DFT results

Task: estimate the RPBE result for carbon substituted for silicon at the (101) twin boundary in C54-structured TiSi2 (one solute atom per 0.80 nm², with a the shortest axis and c the longest) (remark: not checked against measurements; the solute relaxes over 1 Å off that site).
Answer: energy change on moving the solute from a substitutional site in bulk TiSi2 to the most stable segregation site -1.51 eV

Q: What does DFT-r2SCAN give for As substituting for Si at the coherent interface of C54 TiSi2(001) with O-terminated α-quartz SiO2(0001) (substituting for Si 1.5 Å from the interface plane, one solute atom per 0.59 nm², matched at 1:1 surface cells, rotated by 0.1°, SiO2 strained by -2.9% and -3.4%, with a the shortest axis and c the longest) (remark: not checked against measurements; an idealized interface, with no sites tried inside the SiO2)?
A: The solute binding energy relative to a substitutional site in bulk TiSi2, negative if bound is -0.23 eV.